Formula	Case	Functional	Remark	Bond distance R(Si–Cl) [angstrom]	Shortest Si-Si bond distance [angstrom]	Length of the longest silicon–silicon bond [angstrom]	Silicon–carbon bond distance to the adsorbate [angstrom]
Si(100)-(2×1):Cl with Cl–Si–Si–Cl dimers	surface Si atom (bonded to Cl and 2 Si, and to C of the adsorbate; 1.9 Å below the adsorbate-free surface's top heavy atom) beside reacted HCOOH (inserted into a surface Si-Si bond), coverage 0.85 per nm²	r2SCAN+rVV10	other products may be lower	2.04	2.33	2.35	1.90